Simulation summary

RPBE//rev-vdW-DF2 predicts that PF2O* dissociation to PF2* + O* at the (110) surface of molybdenum (remark: not checked against measurements) has a reaction energy (each species adsorbed separately) of -0.83 eV. RPBE//rev-vdW-DF2 gives Al(CH3)2(a) + RhF6(a) → Al(CH3)2F(a) + RhF5(a) on a Rh(111) surface (remark: this method puts whole depositions too far uphill) a reaction energy (each species adsorbed separately) of -1.92 eV. optB88-vdW//rev-vdW-DF2 predicts that *SiCl2N(C(CH3)(NCH3))(CH3) → *SiClN(C(CH3)(NCH3))(CH3) + *Cl on CoSi(100) (Co/Si-term.) (remark: not checked against measurements) has a reaction energy (each species adsorbed separately) of 0.57 eV. optB88-vdW//rev-vdW-DF2 gives the dissociation step Mo(HBr)(NH2)(ad) → Mo(NH2)(ad) + HBr(ad) on β-Mo2N(001) with mixed Mo/N termination (remark: this method puts whole depositions too far uphill) a reaction energy (each species adsorbed separately) of 0.19 eV. RPBE//rev-vdW-DF2 predicts that the loss of one ligand from Al(N(CH3)2)3* to form Al(N(CH3)2)2* and N(CH3)2* on aluminum/iridium-terminated IrAl(110) (remark: this method puts whole depositions too far uphill) has a reaction energy (each species adsorbed separately) of -0.06 eV. rev-vdW-DF2 predicts that the reaction Ru(hfac)2* → Ru(CF3C(O)CC(CF3)O)(hfac)* + H* on Ru(0001) (hfac: hexafluoroacetylacetonate) (remark: this method puts whole depositions too far uphill) has a reaction energy (each species adsorbed separately) of 0.15 eV. HSE06-D3(BJ)//r2SCAN+rVV10 with a CCSD(T) cluster correction gives the etch step (*O)3Zr(OH) + HCl(g) → (*O)3ZrCl + H2O(g) (HCl replacing OH; Zr in place of the reacting Si atom) on α-cristobalite SiO2(101) with 4.9 single silanols per nm² (1.63 nm² cell) (remark: not checked against measurements) a reaction energy (from the separated reactants to the separated products) of -0.42 eV, a reaction energy (from the separated reactants to the adsorbed products, before desorption) of -0.99 eV and a desorption energy of the gaseous product of 0.57 eV. optB88-vdW//r2SCAN+rVV10 gives the reaction Hf(OiPr)4 → C12H27HfO4* + H* (by C-H scission; Hf(OiPr)4 = tetraisopropoxohafnium) at a full inhibitor layer of butanethiol (bound by BuSH → C4H9S* + ½ H2; 6.1 per nm²), less one molecule per cell, on bare Cu(111) (1.48 nm² cell) (remark: not checked against measurements; a surface atom is drawn up, over an unknown barrier) a reaction energy (from the separated reactants to the adsorbed products) of 0.22 eV.